Calculated properties

fluorinated m-HfO2(-111) at a coverage of 18.3 F atoms nm⁻², C atom (bonded to 2 O and C) of intact adsorbed CF3COOH, adsorbed at a surface density of 0.76 × 10¹⁴ per cm² by r2SCAN ΔSCF on r2SCAN+rVV10 geometries (remark: not checked against measurements; the surface is metastable, as it has a lower form; a bond of the surface opens) => initial-state C 1s binding energy shift with respect to C bound to 2 O and another C in gaseous CF3COOH 1.84 eV
β-Si3N4(0001) with 6.0 F and 6.0 NH per nm², C atom (in C4H10AlO; bonded to 3 H and Al) of reacted AlMe2(OiPr) (split into C4H10AlFO (with F from the slab, on F) and CH3 (on Si)), coverage 0.67 per nm² by r2SCAN ΔSCF on r2SCAN+rVV10 geometries (remark: not checked against measurements; other products may be lower) => initial-state part of the C 1s shift (relative to C bonded to 3 H and Al in gaseous AlMe2(OiPr)) -0.02 eV
α-cristobalite SiO2(101) with 2.4 OSiMe3 and 2.4 OH per nm², C atom (in a molecule with no bond to the surface; bonded to H, O and C) of intact adsorbed benzaldehyde, coverage 0.61 per nm² by r2SCAN ΔSCF on r2SCAN+rVV10 geometries (remark: not checked against measurements; one of several forms of this termination; at best metastable, as a reacted form is lower) => initial-state part of the C 1s shift (relative to C bonded to H, O and C in gaseous benzaldehyde) 0.42 eV